How well do first-principles methods describe Mg3Cr2Al18 (Fd-3m)?

Density
- calculated, DFT-r2SCAN: 2.94 g/cm³
- lab: 2.8 g/cm³ (experimental, not X-ray)